DFT results

We ran TASK on a Si₂Ge-back-bonded Ge dangling bond near the interface of SiO2 with strain-free Si0.5Ge0.5(001) (0.6 Å from interface 2 on the Si0.5Ge0.5 side) (remark: one site in one model; the same calculation in HSE06 failed its lab check on Si and SiC) and found that its thermodynamic charge transition level ε(0/-1) referenced to the Si0.5Ge0.5 valence band maximum is 0.35 eV.